Computed values

Mg4In4Ga (No. 8) by rMGGAC => DOS within ~0.4 eV of EF 0.386 states/eV per atom